{"formula": "Al5P3As2", "sg": "I-4m2", "case": "-0.75% biaxial strain in the (110) plane", "xc": "GFN1-xTB (tight binding)", "energy relative to the unstrained cell [meV/atom]": 0.707, "mean in-plane stress, positive in tension [GPa]": -0.716}
{"formula": "rhombohedral Nb₅C₂N₃", "sg": "R3̄m, rhombohedral", "case": "under an applied pressure of 8 GPa", "xc": "PBEsol", "lattice constant a [Å]": 3.089, "lattice constant c [Å]": 38.04, "density [g/cm³]": 8.408, "mean distance to the nearest neighbour [Å]": 2.173, "shortest distance from C to its first shell of neighbours [Å]": 2.159, "longest distance from C to its first shell of neighbours [Å]": 2.161}